| formula | space group | functional | result | experimental value |
|---|---|---|---|---|
| ilmenite-type manganese(II) titanate | - | r²SCAN+U | largest atomic magnetic moment 4.15 μB; μ<sub>0M</sub> 0.00 T; energy of the lowest non-ferromagnetic order relative to the ferromagnetic state -29 meV per magnetic atom | ordered moment = 4.55 μB (I, for Mn, neutron diffraction) |
| KCuFe<sub>2</sub>O<sub>4</sub> | C2/m | r²SCAN | largest atomic magnetic moment 3.45 μB; μ<sub>0M</sub> 0.00 T; energy of the lowest non-ferromagnetic order relative to the ferromagnetic state -453.2 meV per magnetic atom | - |
| Cr<sub>5</sub>S<sub>3</sub>Cl<sub>4</sub> | P1 | r²SCAN+rVV10 | largest atomic magnetic moment 3.40 μB; μ<sub>0M</sub> 0.00 T; energy of the lowest non-ferromagnetic order relative to the ferromagnetic state -34 meV per magnetic atom | - |
| CsMnCl<sub>4</sub> | P2<sub>1</sub>/c | r²SCAN+U | largest atomic magnetic moment 3.81 μB; μ<sub>0M</sub> 0.00 T; energy of the lowest non-ferromagnetic order relative to the ferromagnetic state -2 meV per magnetic atom | - |
| Rb<sub>8</sub>Gd<sub>2</sub>O<sub>7</sub> | P2<sub>1</sub>/c | r²SCAN | largest atomic magnetic moment 6.79 μB; μ<sub>0M</sub> 0.00 T; energy of the lowest non-ferromagnetic order relative to the ferromagnetic state -1 meV per magnetic atom | - |
| MnCuZn | Imma | PBE | largest atomic magnetic moment 3.75 μB; μ<sub>0M</sub> 0.00 T; unsigned degree of spin polarisation at E<sub>F</sub> 0.0 %; energy of the lowest non-ferromagnetic order relative to the ferromagnetic state -269 meV per magnetic atom | - |
| GdSnGe | Cmcm | r²SCAN | largest atomic magnetic moment 7.13 μB; μ<sub>0M</sub> 0.00 T; unsigned degree of spin polarisation at E<sub>F</sub> 0.0 %; energy of the lowest non-ferromagnetic order relative to the ferromagnetic state -14 meV per magnetic atom | - |
| BaCrAs | P4/nmm | r²SCAN+rVV10 | largest atomic magnetic moment 3.71 μB; μ<sub>0M</sub> 0.00 T; unsigned degree of spin polarisation at E<sub>F</sub> 0.0 %; energy of the lowest non-ferromagnetic order relative to the ferromagnetic state -363 meV per magnetic atom | - |